| Formula | Case | Functional | d(V–C) for the nearest C atom among the neighbours of V and of its original site [Å] | Interatomic distance from V to each of its 2nd to 3rd nearest C among the neighbours of V and of its original site [Å] | Vanadium–silicon separation (3 closest Si atoms neighbouring V or its initial position) [Å] | V–Si distance (4th to 5th nearest Si among the neighbors of V and of its initial site) [Å] | d(V–Si) for the 6th closest Si atom among the neighbours of V and of its initial site [Å] |
|---|---|---|---|---|---|---|---|
| 3C-SiC | vanadium atom occupying a carbon lattice site, defect charge +1, spin moment 2 μ_B, off-center V in a vacancy-interstitial-like configuration | DFT-PBEsol | 2.04 | 2.09 | 2.26 | 2.50 | 3.22 |